DFT results

When a Hf atom (bonded to 5 O at 2.02 to 2.19 Å, 1 F at 2.24 Å and 1 N at 2.70 Å; bonded to the added F; 2.7 Å into the amorphous HfO2 from the electrode's outer plane) at interstitial F (1.7 Å into the amorphous HfO2 from the electrode's outer plane) in a stack of TiN(001)/amorphous HfO2/TiN(001) is calculated with r2SCAN ΔSCF (remark: atoms' shifts narrowly missed their lab check; one small model of the interface; the stack has a lower, rebuilt form; includes a wider rearrangement of the stack; atoms move off their sites; a final state screened by an electron from the metal, up to 1 eV under the poorly screened one; the oxide's binding energies are probably too high), the Hf 4f core-level shift relative to the free HfF4 molecule (solid BE from EF, molecular BE from E_vac) is -7.78 eV.